r2SCAN meta-GGA predicts that an isolated [100] nanowire with a diameter of 0.76 nm, made of cubic AlSc [Pm-3m] (8 atoms per unit cell, composition Al4Sc4) (remark: this method missed its lab check on elements' work functions; magnetic here, unlike the bulk, perhaps spuriously) has a work function Φ of 3.66 eV.
r2SCAN+rVV10 predicts that N-adsorbed Al(100) (θ = 3.1 N/nm², initially adsorbate-free surface) (A = 1.27 nm² per surface cell) (remark: a rebuilt layer, which a real surface needn't reach; this method missed its lab check on level shifts) has a Φ of 4.28 eV and a Φ(modified) − Φ(unmodified) of -0.14 eV.
r2SCAN+rVV10 predicts that O-adsorbed Pd(111) (θ = 7.6 O/nm², initially adsorbate-free surface) (A = 0.79 nm² per surface cell) (remark: a rebuilt layer, which a real surface needn't reach; its electronic state is in doubt; r2SCAN+rVV10's magnetism here may be an artefact; this method missed its lab check on level shifts) has a Φ of 6.11 eV and a Φ(modified) − Φ(unmodified) of 0.85 eV.
rev-vdW-DF2 gives a layer of atomically adsorbed C on θ-CuAl2(101) terminated by both Al and Cu (lateral cell area: 1.41 nm²) (remark: the surface itself rearranges; may be far too high, as forms that rebuild the surface were set aside) an electron work function at a surface coverage of 8.5 nm⁻² of 4.10 eV and a mean net charge per adsorbate from Bader analysis, coverage 8.5 per nm² of -2.55 e.
RPBE//r2SCAN+rVV10 predicts that initially bare Ag(111), after adsorbing 10.4 S per nm² (0.86 nm² cell) (remark: a rebuilt layer, which a real surface needn't reach; r2SCAN+rVV10 missed its lab check on level shifts) has a Φ of 4.94 eV and a Φ(modified) − Φ(unmodified) of 0.68 eV.
RPBE on rescaled r2SCAN geometries gives a free-standing 1.09 nm diameter [0001] nanowire of Cu2Al3 [P-3m1] (32 atoms per repeat, as Al19Cu13) (remark: this method missed its lab check on elements' work functions) a work function Φ of 4.32 eV.
r2SCAN meta-GGA predicts that a substrate-free layer, 3.12 nm thick, parallel to the (001) plane of tetragonal Si2W [I4/mmm] (24 atomic layers thick, Si surface and W subsurface layers on each side, 1.29 Å apart before relaxation) (remark: this method missed its lab check on elements' work functions) has a work function Φ of 4.57 eV.
RPBE on rescaled r2SCAN geometries predicts that a substrate-free layer, 0.81 nm thick, parallel to the (112) plane of tetragonal Pt2Si [I4/mmm] (number of atomic layers N = 4) (remark: this method missed its lab check on elements' work functions) has a work function Φ of 5.07 eV.
rev-vdW-DF2 gives CO adlayer on Al-terminated NiAl(100) (lateral cell area: 1.0 nm²) an electron work function at a surface coverage of 1.0 nm⁻² of 4.33 eV, a mean net charge per adsorbate from Bader analysis, coverage 1.0 per nm² of -2.64 e, an electron work function at a surface coverage of 3.0 nm⁻² of 4.60 eV, a mean net charge per adsorbate from Bader analysis, coverage 3.0 per nm² of -2.58 e, an electron work function at a surface coverage of 4.0 nm⁻² of 4.81 eV and a mean net charge per adsorbate from Bader analysis, coverage 4.0 per nm² of -2.56 e.
r2SCAN+rVV10 predicts that Zr adatom on a free-standing 1T-TiS2 monolayer with a nearest-neighbour S divacancy across the layer, one vacancy in the top and one in the bottom face (adsorption configuration, supercell of 46 atoms excluding the adatom) has a Φ (atom side) of 4.92 eV.
RPBE//r2SCAN+rVV10 gives reconstructed clean C54-TiSi2(001) after adsorption of 11.5 O per nm² (A = 1.57 nm² per surface cell) (remark: a rebuilt layer, which a real surface needn't reach; r2SCAN+rVV10's magnetism here may be an artefact) a Φ of 4.30 eV and a Φ(modified) − Φ(unmodified) of 0.00 eV.
rev-vdW-DF2 gives Rh(100) with an adlayer of Al atoms (lateral cell area: 1.16 nm²) an electron work function at a surface coverage of 6.9 nm⁻² of 3.99 eV, a mean net charge per adsorbate from Bader analysis, coverage 6.9 per nm² of 1.29 e, an electron work function at a surface coverage of 8.6 nm⁻² of 3.93 eV, a mean net charge per adsorbate from Bader analysis, coverage 8.6 per nm² of 1.31 e, an electron work function at a surface coverage of 10.3 nm⁻² of 4.17 eV and a mean net charge per adsorbate from Bader analysis, coverage 10.3 per nm² of 1.27 e.
PBEsol on rescaled r2SCAN geometries predicts that a substrate-free layer, 1.11 nm thick, parallel to the (001) plane of orthorhombic NiSi [Pnma] (16 atomic layers thick, terminated on each side by Si 0.59 Å above the next Ni plane before relaxation, ordered top-side F adsorption at 5.9×10¹⁴ atoms/cm²) (remark: this method missed its lab check on elements' work functions) has an average work function of the top and bottom surfaces of 5.11 eV.
r2SCAN+rVV10 predicts that bare ZrN(100) (0.84 nm² cell) has a Φ of 2.29 eV.
r2SCAN+rVV10 gives F-adsorbed Nb(110) (θ = 13.0 F/nm², initially adsorbate-free surface) (A = 0.92 nm² per surface cell) (remark: this method missed its lab check on level shifts) a Φ of 5.04 eV and a Φ(modified) − Φ(unmodified) of 0.35 eV.
PBEsol on rescaled r2SCAN geometries predicts that a substrate-free layer, 0.21 nm thick, parallel to the (100) plane of tetragonal NW2 [I4_1/amd] (1 monolayer) (remark: this method missed its lab check on elements' work functions) has a work function Φ of 4.79 eV.
RPBE//r2SCAN+rVV10 gives F-adsorbed Ru(10-10) (θ = 17.4 F/nm², initially adsorbate-free surface) (A = 0.92 nm² per surface cell) (remark: a rebuilt layer, which a real surface needn't reach; its electronic state is in doubt; r2SCAN+rVV10 missed its lab check on level shifts; r2SCAN+rVV10's magnetism here may be an artefact) a Φ of 7.11 eV and a Φ(modified) − Φ(unmodified) of 2.54 eV.
rev-vdW-DF2 predicts that an acetylacetonate (acac) adlayer on Pt(111) (1.69 nm² cell, acac: acetylacetonate) has an electron work function at a surface coverage of 0.6 nm⁻² of 5.13 eV, a mean net charge per adsorbate from Bader analysis, coverage 0.6 per nm² of -0.30 e, an electron work function at a surface coverage of 1.2 nm⁻² of 4.62 eV, a mean net charge per adsorbate from Bader analysis, coverage 1.2 per nm² of -0.36 e, an electron work function at a surface coverage of 1.8 nm⁻² of 4.35 eV and a mean net charge per adsorbate from Bader analysis, coverage 1.8 per nm² of -0.40 e.
RPBE on rescaled r2SCAN geometries predicts that a substrate-free layer, 0.78 nm thick, parallel to the (10-11) plane of hexagonal Si2Ta [P6_222] (20-layer slab, Si-terminated on both sides, outermost Si–Si interlayer spacing 0.67 Å before relaxation) (remark: this method missed its lab check on elements' work functions) has a work function Φ of 4.91 eV.
RPBE on rescaled r2SCAN geometries gives a free-standing 1.12 nm thick (0001) film of Re [P63/mmc] (5 atomic layers) (remark: this method missed its lab check on elements' work functions) a work function Φ of 4.83 eV.
r2SCAN+rVV10 gives CoSi2(111) (Si/Co/Si trilayer termination) + 16.4 Br/nm² (adsorbed on the bare surface) (A = 1.10 nm² per surface cell) (remark: a rebuilt layer, which a real surface needn't reach; r2SCAN+rVV10's magnetism here may be an artefact) a Φ of 5.08 eV and a Φ(modified) − Φ(unmodified) of -0.25 eV.
RPBE on rescaled r2SCAN geometries gives a substrate-free layer, 2 nm thick, parallel to the (101) plane of tetragonal Al3Zr [I4/mmm] (D0_23 structure, 41-layer slab, both surfaces Al-terminated, cut plane 0.49 Å above the next Al layer) (remark: this method missed its lab check on elements' work functions) a work function Φ of 4.51 eV.
PBEsol on rescaled r2SCAN geometries gives a substrate-free layer, 1.62 nm thick, parallel to the (10-10) plane of hexagonal NbSi2 [P6_222] (23-layer slab, Si-terminated on both sides, outermost Si–Si interlayer spacing 0.66 Å before relaxation) (remark: this method missed its lab check on elements' work functions) a work function Φ of 4.39 eV.
PBEsol on rescaled r2SCAN geometries gives an isolated [110] nanowire with a diameter of 1.62 nm, made of tetragonal AsTa [I4_1md] (58 atoms per unit cell, composition Ta29As29) (remark: this method missed its lab check on elements' work functions; partly reconstructed from the ideal cut; a lower structure may have been missed) a work function Φ of 4.56 eV.